1. Hf$_2$MoSi$_2$Ti(010) surface in P2$_1$/m, thickness t = 10.5 Å: r2SCAN meta-GGA surface energy per unit area 2.55 J/m2
2. barium zincate (BaZnO$_2$) in Pnma, (100) surface plane, thickness t = 14.9 Å: DFT-LDA (remark: doubtful: it includes the strain energy of another functional's geometry) surface energy per unit area 1.08 J/m2
3. Al$_3$O$_6$Y(001) surface in C2/c, thickness t = 10.2 Å: r2SCAN meta-GGA surface energy per unit area 1.58 J/m2
4. Mo$_4$Ta$_5$(100) surface in I4/mmm, thickness t = 9.6 Å: DFT (PBEsol) surface energy per unit area 3.73 J/m2
5. AlC$_2$Ta$_2$Zr$_3$(11$\bar{2}$0) surface in P3m1, thickness t = 7.9 Å: HSE06 hybrid DFT (remark: doubtful: it includes the strain energy of another functional's geometry) surface energy per unit area 2.41 J/m2
6. BiN$_2$Sc$_4$Sn(11$\bar{2}$0) surface in P$\bar{6}$m2, thickness t = 5.0 Å: r2SCAN+D3(BJ) surface energy per unit area 1.54 J/m2
7. AlCa$_4$Ga$_2$(10$\bar{1}$1) surface in R$\bar{3}$m, thickness t = 13.1 Å: HSE06 hybrid DFT (remark: doubtful: it includes the strain energy of another functional's geometry) surface energy per unit area 0.86 J/m2
8. AlY4Cl5(010) slab in #12, film thickness 5.6 Å: HISS (remark: doubtful: it includes the strain energy of another functional's geometry) surface energy per unit area 0.71 J/m2
9. lithium niobite (LiNbO$_2$) in R3m, (11$\bar{2}$0) surface plane, thickness t = 10.1 Å: HISS+SOC (remark: doubtful: it includes the strain energy of another functional's geometry) surface energy per unit area 2.47 J/m2
10. AlIr$_2$Zn(110) surface in Fm$\bar{3}$m, thickness t = 6.3 Å: DFT (PBEsol) surface energy per unit area 2.36 J/m2
11. Au$_2$PbY$_2$(100) surface in P4$_2$/mnm, thickness t = 7.9 Å: r2SCAN meta-GGA surface energy per unit area 1.16 J/m2
12. Nb2Fe in I4/mmm, (100) surface, 6.2 Å film: DFT (PBEsol) surface energy per unit area 2.76 J/m2
13. Ge$_2$MoSi$_4$W$_2$(110) surface in I4mm, thickness t = 6.9 Å: SevenNet-l3i5 (machine-learned potential) surface energy per unit area 1.48 J/m2
14. GaSb$_2$Ti$_5$(101) surface in I4/mcm, thickness t = 9.2 Å: PET-OMat-S (machine-learned potential) surface energy per unit area 1.39 J/m2
15. As$_2$Pd$_7$Zr(100) surface in I4/mmm, thickness t = 4.0 Å: DFT (PBEsol) surface energy per unit area 1.48 J/m2
16. MgPSn(10$\bar{1}$1) surface in R$\bar{3}$m, thickness t = 7.6 Å: DFT (PBEsol) surface energy per unit area 0.65 J/m2
17. Cs2TiF6 in Fm-3m, (110) surface, 6.4 Å film: DFT (PBEsol) surface energy per unit area 0.12 J/m2
18. WV2IrO8 in Imm2, (100) surface, 9.8 Å film: vdW-DF-C09 (remark: doubtful: it includes the strain energy of another functional's geometry) surface energy per unit area 1.43 J/m2
19. Al$_3$Co(11$\bar{2}$0) surface in P$\bar{3}$m1, thickness t = 8.4 Å: r2SCAN meta-GGA surface energy per unit area 1.46 J/m2
20. AlLaPtSi$_2$(100) surface in I4mm, thickness t = 6.5 Å: r2SCAN meta-GGA surface energy per unit area 1.11 J/m2
21. KScSe2 in R-3m, (11-20) surface, 3.9 Å film: r2SCAN+rVV10 surface energy per unit area 0.47 J/m2
22. CHfNTa(11$\bar{2}$0) surface in P3m1, thickness t = 9.3 Å: DFT (PBEsol) surface energy per unit area 3.43 J/m2
23. MnFeAs in F-43m, (110) surface, 3.8 Å film: PET-OMat-S (machine-learned potential) surface energy per unit area 1.52 J/m2
24. Ag$_2$GeS$_4$Si(110) surface in Pmn2$_1$, thickness t = 10.3 Å: DFT (PBEsol) surface energy per unit area 0.18 J/m2